Simulation summary

compound; space group; theory; effective mass of holes in the a direction [m0]
FeLuNaO3; #63; r2SCAN+U; 32